At the B3LYP-D4/C-PCM level, the second TS of hydrolytic Si–O bond scission by H2O in aqueous Si(OH)3-OSi(OH)3 (a molecular model of SiO2) (4 further explicit waters, in pure water, associative path; at this point: Si-O breaks and H transfer) shows a Si–O_LG distance (LG: leaving group) of 1.939 angstrom and an imag. freq. (abs. value) of 541 1/cm.